Computed values

| Crystal | Symmetry | System | Functional | ΔE_f [eV atom⁻¹] | experiment |
|---|---|---|---|---|---|
| K2MgGeTe4 | I-42m | - | r2SCAN | -0.86 | - |
| Fe₂Na₄O₁₂OsRu | P-1 | - | r2SCAN+U | -1.51 | - |
| cobalt tin fluoride CoSnF₇ | P2₁/c | - | HSE06+D3 | -2.38 | - |
| Cu₂O₆Se | P2/c | - | r2SCAN+rVV10 | -0.58 | - |
| Fe₅SSi₂ | P4/nmm | - | r2SCAN | -0.25 | - |
| MgHf₃Mo intermetallic | C2/m | - | r2SCAN | -0.01 | - |
| Cu₅FO₄ | P1 | - | r2SCAN | -0.86 | - |
| palladium mercury cadmium telluride Pd₄Hg₄CdTe | P-4m2 | - | r2SCAN+rVV10 | -0.23 | - |
| titanium ruthenium oxide TiRuO₄ | I4₁md | - | r2SCAN+U | -2.16 | - |
| CoBe₄Al intermetallic | F-43m | - | r2SCAN | -0.33 | - |
| AsSeSi | P2/m | - | r2SCAN+rVV10 | -0.25 | - |
| C₂N₂Se₂ | P2₁2₁2₁ | - | r2SCAN+rVV10 | 0.58 | - |
| cobalt iridium sulfide CoIr₂S₅ | C2/c | - | r2SCAN+rVV10 | -0.43 | - |
| CrNaP₂S₆ | P2₁/c | - | r2SCAN | -0.72 | - |
| scandium tin nitride Sc₂Sn₃N₄ | P2₁/m | - | r2SCAN+rVV10 | -0.90 | - |
| CrAl4C4 | P21/m | - | PBEsol | 0.09 | - |
| Co3Bi | P-1 | - | r2SCAN+rVV10 | 0.04 | - |
| tetragonal Heusler GaMnPt₂ | - | - | r2SCAN | -0.70 | - |
| B₂₂C₇ | P1 | - | r2SCAN | -0.08 | - |
| nickel sulfide NiS | P4₂/mmc | NM calculation | r2SCAN+rVV10 | -0.45 | NiS (α): formation enthalpy = -82 kJ/mol, or -0.425 eV/atom |
| gold tin carbide Au₇Sn₂C | P-1 | - | r2SCAN | -0.01 | - |
| Au2Sn2O3 | Pm | - | r2SCAN+rVV10 | -1.23 | - |
| cobalt aluminum telluride Co₅Al₂Te₃ | P4/mmm | - | r2SCAN+rVV10 | -0.09 | - |
| Hg2GeBi4 | Pm | - | r2SCAN+rVV10 | 0.05 | - |